Calculated properties

| formula | symmetry | system | method | bulk modulus [GPa] |
|---|---|---|---|---|
| Cu3AsCl3 | Pm | - | GGA-PBEsol | 32 |
| TlTeS | P21/c | - | PET-OMAD-S (machine-learned potential) | 31 |
| MgZrPd2 | P63/mmc | - | r²SCAN | 128 |
| La2Ir3CuZn4 | P-4m2 | - | GGA-PBEsol | 123 |
| Pt2Pd3Ni3 | Pmmm | with the lattice vectors of Fe2Pd3Ni3 | GGA-PBEsol | 316 |
| Al8N7As | Fmm2 | - | r²SCAN | 180 |
| Ba4Pd | Pm-3m | - | HSE | 14 |
| ScRh4Ga3 | R-3m | - | GGA-PBEsol | 198 |